DFT results

crystal; system; method; remark; result
a free-standing (001) film of 6 cation layers cut from monoclinic (P21/c) HfO2; 2×1 cell, bare, doped with 1 Mg for Hf and 1 O vacancy per 53 Å² cell, dopants in the second cation layer; r2SCAN on r2SCAN+rVV10 geometries; not checked against measurements; "solution energy (taking up rock-salt MgO and giving off monoclinic HfO2) 1.104 eV per Mg; change on doping in the vacuum-level step (face near the dopants minus far face) 0.54 eV"
a free-standing (0001) film of 7 cation layers cut from α (corundum, R-3c) Al2O3; indexed on a 4.8 × 4.8 × 13.0 Å cell, 2×2 cell, bare, doped with 2 Mg for Al and 1 O vacancy per 78 Å² cell, dopants in the middle layers; one-shot HSE06 on r2SCAN+rVV10 orbitals and geometries; not checked against measurements; solution energy (taking up rock-salt MgO and giving off corundum) 1.541 eV per Mg
free-standing (100) nanosheet of β-Ga2O3 (C2/m) containing 6 layers of cations; indexed on a 12.2 × 3.0 × 5.8 Å cell, 2×1 cell, bare, doped with 1 Mg for Ga and 1 interstitial H per 35 Å² cell, dopants in the second cation layer; one-shot HSE06 on r2SCAN+rVV10 orbitals and geometries; not checked against measurements; solution energy (taking up rock-salt MgO and H2O and giving off β-Ga2O3) -0.047 eV per Mg